Computed values

| formula | symmetry | functional | other spins edge below the valence band top [eV] | other spins edge above the conduction band bottom [eV] |
|---|---|---|---|---|
| Yb2Te4O11 | C2/c | r2SCAN | 0.04 | 3.18 |
| Na2CrH2F8 | C2/m | r2SCAN+U | 1.48 | 1.47 |
| Fe2VO3(PO4) | Cm | r2SCAN+U | 1.16 | 0.21 |
| RuP3O9 | P21/c | r2SCAN | 0.37 | 1.59 |
| Co2Fe3Cr(PO4)6 | R3 | r2SCAN+U | 0.16 | 2.15 |
| FeRu2(CO)6Cl6·8H2O | P-1 | r2SCAN+U+rVV10 | 1.16 | 0.00 |
| Gd(SeO3)F | P-1 | r2SCAN | 0.06 | 0.22 |
| Eu(BF4)Cl | Pmn21 | r2SCAN | 4.13 | 0.47 |
| Fe6O5F7 | C2 | r2SCAN+U | 0.84 | 0.07 |
| Eu2SiO4(CO3) | P-1 | r2SCAN | 0.20 | 3.92 |
| KUBS4 | P21/m | r2SCAN | 0.51 | 0.86 |
| EuRhF6 | P-1 | r2SCAN | 0.23 | 2.39 |